{"compound": "Be₃Cd₂STe₄", "space_group": "Cm", "method": "DFT (PBEsol)", "aggregate compressional wave velocity VP [km s⁻¹]": 4.050, "transverse wave speed cT in a polycrystalline solid [km s⁻¹]": 2.208, "Debye temperature from elastic constants [K]": 252.9}
{"compound": "Ca₈SnGeP₂", "space_group": "I4/mmm", "method": "DFT-LDA", "aggregate compressional wave velocity VP [km s⁻¹]": 5.218, "transverse wave speed cT in a polycrystalline solid [km s⁻¹]": 2.966, "Debye temperature from elastic constants [K]": 322.0}
{"compound": "ScCo₂Pb", "space_group": "Fm3̄m", "method": "HSE06 hybrid DFT", "remark": "doubtful", "aggregate compressional wave velocity VP [km s⁻¹]": 4.123, "transverse wave speed cT in a polycrystalline solid [km s⁻¹]": 2.336, "Debye temperature from elastic constants [K]": 300.0}
{"compound": "LuAu₄In", "space_group": "Cmmm", "method": "DFT (PBEsol)", "aggregate compressional wave velocity VP [km s⁻¹]": 3.316, "transverse wave speed cT in a polycrystalline solid [km s⁻¹]": 1.495, "Debye temperature from elastic constants [K]": 189.0}
{"compound": "Sr₃BiBr₃", "space_group": "Pm3̄m", "method": "PET-MAD-S 1.6 (machine-learned potential)", "aggregate compressional wave velocity VP [km s⁻¹]": 3.408, "transverse wave speed cT in a polycrystalline solid [km s⁻¹]": 2.001, "Debye temperature from elastic constants [K]": 195.9}
{"compound": "W₂V₃MoCr₂", "space_group": "I4mm", "method": "DFT (PBEsol)", "aggregate compressional wave velocity VP [km s⁻¹]": 5.947, "transverse wave speed cT in a polycrystalline solid [km s⁻¹]": 3.010, "Debye temperature from elastic constants [K]": 422.2}
{"compound": "Ga₃BAsBi₃", "space_group": "Cm", "method": "DFT (PBEsol)", "aggregate compressional wave velocity VP [km s⁻¹]": 3.579, "transverse wave speed cT in a polycrystalline solid [km s⁻¹]": 2.016, "Debye temperature from elastic constants [K]": 225.1}
{"compound": "NaZnSb", "space_group": "F4̄3m", "method": "DFT (PBEsol)", "aggregate compressional wave velocity VP [km s⁻¹]": 3.470, "transverse wave speed cT in a polycrystalline solid [km s⁻¹]": 1.754, "Debye temperature from elastic constants [K]": 202.0}
{"compound": "LaInGe", "space_group": "C2/m", "method": "DFT (PBEsol)", "aggregate compressional wave velocity VP [km s⁻¹]": 3.875, "transverse wave speed cT in a polycrystalline solid [km s⁻¹]": 2.161, "Debye temperature from elastic constants [K]": 245.6}
{"compound": "MgSc2Ag", "space_group": "Fm-3m", "method": "PET-OMat-S (machine-learned potential)", "aggregate compressional wave velocity VP [km s⁻¹]": 4.693, "transverse wave speed cT in a polycrystalline solid [km s⁻¹]": 2.438, "Debye temperature from elastic constants [K]": 292.2}
{"compound": "KRb3BeP2", "space_group": "R3m", "method": "DFT (PBEsol)", "aggregate compressional wave velocity VP [km s⁻¹]": 3.313, "transverse wave speed cT in a polycrystalline solid [km s⁻¹]": 1.783, "Debye temperature from elastic constants [K]": 182.9}
{"compound": "MnNiCu₂", "space_group": "I4/mmm", "method": "DFT (PBEsol)", "aggregate compressional wave velocity VP [km s⁻¹]": 5.478, "transverse wave speed cT in a polycrystalline solid [km s⁻¹]": 2.796, "Debye temperature from elastic constants [K]": 414.0}